First-principles data

* H/Si(100)-(2×1) at 1 ML coverage (one H on each dimerized Si), gain peak (mostly the antisymmetric deformation of CH3 bonded to Si) in the infrared difference spectrum (after less before, reacting groups only, field normal to the surface, 20 cm-1 line width) of the step Si-H* + SiMe3Cl → Si-SiMe3* + HCl, 1.2 nm² cell: r²SCAN+rVV10 (remark: the product may have lower forms) harmonic vibrational wavenumber ν̃ 1451 cm⁻¹
* a-SiO₂ with OSi(CH3)3 and OH surface densities of 2.1 and 2.1 nm⁻², band of the antisymmetric Si-O stretch of O bonded to two Si (the 3rd highest in wavenumber of 3 such; one mode per cell), 1.5 nm² cell: rev-vdW-DF2 (remark: such values missed their lab check in r2SCAN+rVV10; one small patch, and a learned potential made the glass) harmonic vibrational wavenumber ν̃ 982 cm⁻¹